scalar-relativistic r2SCAN gives an isolated pair of neutral Al and K atoms (lowest electronic state found, spin-unrestricted) a ⟨S**2⟩ at r = 0.4 Å of 2.01, a ⟨S**2⟩ at r = 0.45 Å of 2.00, a ⟨S**2⟩ at r = 0.5 Å of 1.00, a ⟨S**2⟩ at r = 0.6 Å of 1.00, a ⟨S**2⟩ at r = 0.7 Å of 1.00 and a ⟨S**2⟩ at r = 0.8 Å of 1.00.
scalar-relativistic r2SCAN predicts that a neutral H atom interacting with a neutral V atom in vacuum (for the lowest-energy unrestricted determinant found) has a ⟨S**2⟩ at r = 0.6 Å of 6.00, a ⟨S**2⟩ at r = 0.7 Å of 6.00, a ⟨S**2⟩ at r = 0.8 Å of 6.00, a ⟨S**2⟩ at r = 0.9 Å of 6.00, a ⟨S**2⟩ at r = 1 Å of 6.01 and a ⟨S**2⟩ at r = 1.1 Å of 6.01.
scalar-relativistic r2SCAN predicts that a neutral Cl atom interacting with a neutral Cu atom in vacuum (for the lowest-energy unrestricted determinant found) has a ⟨S**2⟩ at r = 1.8 Å of 0.00.
scalar-relativistic r2SCAN predicts that a neutral H atom interacting with a neutral Hg atom in vacuum (for the lowest-energy unrestricted determinant found) has a ⟨S**2⟩ at r = 0.7 Å of 0.75, a ⟨S**2⟩ at r = 0.8 Å of 0.75, a ⟨S**2⟩ at r = 0.9 Å of 0.75, a ⟨S**2⟩ at r = 1 Å of 0.75, a ⟨S**2⟩ at r = 1.1 Å of 0.75 and a ⟨S**2⟩ at r = 1.2 Å of 0.75.